r²SCAN+rVV10 predicts that Al substituting for Ni at the coincidence interface of Pnma NiSi(010) with two sheets of graphene (one solute atom per 1.13 nm², matched at 4:21 surface cells, rotated by 12.6°, graphene strained by 2.4% and 1%) (remark: not checked against measurements; an idealized interface, with no sites tried inside the graphene) has a free-surface segregation energy from a substitutional site in bulk NiSi (negative if bound) (solute on the graphene fracture surface) of 0.78 eV.